Computed values

AlMo₄Se₈ (F-43m) / DFT-r2SCAN / heat of formation -0.8 eV/atom
Heusler TbCu₂In / DFT-r2SCAN / heat of formation -0.4 eV/atom